First-principles data

Ga3O7P (R3m, rhombohedral), neutral missing oxygen atom (v_{O}) (3-fold site), 33-atom cell, from the pure elements; PBE (remark: doubtful: it includes the strain energy of another functional's geometry); formation energy E_f 4.2 eV